First-principles data

| crystal | symmetry | system | functional | me* [m_e] |
|---|---|---|---|---|
| Mo2W2Se3Te5 | P3m1 | biaxial ε∥ = -4.5%, (0001) plane | optB88-vdW | 0.45 |